Simulation summary

formula; symmetry; case; method; remark; A_iso(³¹P) [MHz]; axial hyperfine parameter b of phosphorus-31 (with A∥ = a + 2b) [MHz]
3C-GaP; -; Si dopant on a Ga site paired with the Ga vacancy, charge -1, spin 1/2, about C1 symmetry, nucleus: P with 4 Ga at 2.36 to 2.38 Å, 3.84 Å from the atom with the most spin, the higher in isotropic coupling's size of 2 such; HSE; the isotropic part lacks core polarization; 39.9; 15.2
zinc-blende InP; F-43m; Pt on In's site, charge +1, spin 1, about Cs symmetry, nucleus: P with 1 Pt at 2.35 Å and 3 In at 2.59 to 2.63 Å, 2.35 Å from the atom with the most spin, mean of 2 alike; PBEsol on HSE06 geometries; "the ground state is unsure; the isotropic part lacks core polarization; in a test radical the isotropic part was over 25% off the all-electron value"; 72.3; 19.7